Compound	Method	n-type Schottky barrier height [eV]
rhombohedral perovskite-structured LaAlO3 (10−14)–Be (0001) interface	r2SCAN+rVV10 with HSE06 band edges	1.53